First-principles data

r2SCAN run on Mg at the Σ5 symmetric tilt grain boundary on the (210) plane with [001] tilt axis in fcc Ir, Ir substitutional site, 3.7 Å off the boundary plane, 1 solute/0.83 nm² (remark: this method missed its lab check) finished: ΔE_seg (bulk Ir substitutional reference, negative = exothermic segregation) = -0.06 eV